Computed values

crystal, space group, case, theory, result
TiW, "Cmmm, #65", -, PBEsol, lowest q = 0 optical phonon frequency ν_opt (minus sign if imaginary) 152.5 cm^-1
B2 CoFe, Pm-3m, -2% biaxial strain in the (001) plane, SevenNet-l3i5 (machine-learned potential), lowest q = 0 optical phonon frequency ν_opt (minus sign if imaginary) 175.2 cm^-1
thortveitite-type indium digermanate, -, at 12 gigapascals, rSCAN, electron effective mass m* 0.28 m₀
ZrMoO5, "I4mm, #107", at 8 gigapascals, LDA, electron effective mass m* 0.38 m₀